Computed values

Ti4WCu3 (P4/mmm)
functional: DFT (PBEsol)
formation energy: 0.0 eV per atom